First-principles data

We ran HSE on ThSrF<sub>6</sub> [No. 148] and found that its computed bandgap energy is 8.7 eV.
We ran AM05 on MoVN [No. 129] and found that its computed bandgap energy is 0.0 eV.
We ran BEEF-vdW on GaScSe2Te [Imm2] and found that its computed bandgap energy is 0.0 eV.
We ran vdW-DF-cx on iodine monobromide [No. 14] (on the lattice of ICl) and found that its computed bandgap energy is 1.1 eV.
We ran LDA on V<sub>2</sub>CAs<sub>2</sub> [No. 12] and found that its computed bandgap energy is 0.0 eV.
When HfSn3S4Se4 [P3m1] is calculated with HSE06+D3(BJ), the computed bandgap energy is 1.1 eV.
When gallium antimonide is calculated with HSE, the computed bandgap energy is 0.8 eV. Experiment gives it a band gap of 0.73 eV (zincblende, 300 K).
When Ga3AlP3As [R3m] is calculated with HISS+SOC, the computed bandgap energy is 2.4 eV.
We ran rVV10 on CdPSeS<sub>2</sub> [No. 12] and found that its computed bandgap energy is 1.2 eV.
When InYSiGeO<sub>7</sub> [No. 1] is calculated with HSE, the computed bandgap energy is 5.2 eV.
When mercury(II) oxide [No. 186] (on the lattice of CdO) is calculated with HSE12s, the computed bandgap energy is 0.0 eV. In the lab, unstrained HgO (Pnma) shows a band gap of 2.2 eV.
When rhombohedral BiAlO3 [R3c] is calculated with HSE, the computed bandgap energy is 4.1 eV.
When GaAl2BAs4 [P3m1] (on the lattice of GaAl2BP4) is calculated with HSE, the computed bandgap energy is 1.0 eV.
We ran HSE on Ru<sub>2</sub>LaGeSi [No. 107] (on the lattice of LaCo2GeSi) and found that its computed bandgap energy is 0.0 eV.
We ran BEEF-vdW on Sc2HfN3 [Immm] and found that its computed bandgap energy is 0.0 eV.
When CoRu<sub>2</sub>Mo [No. 123] (on the lattice of TaRu2Co) is calculated with r²SCAN, the computed bandgap energy is 0.0 eV.